| Crystal | Space group | Functional | Shear modulus G [GPa] | Modulus of elasticity [GPa] |
|---|---|---|---|---|
| triclinic NbTi4Ca4NaSi5O25 | P1 | r²SCAN+U | 72 | 182 |